DFT results

WC run on platinum diselenide, two-dimensional structure, double layer, interlayer rotation 180°, Se over a subsurface Se site (remark: doubtful) finished: VBM depth below vacuum = 4.92 eV
LDA run on Mg₃Zn₃SSe₅ in Cm, no. 8, SL with (m, n) = (2, 2) finished: electron effective mass = 0.14 m0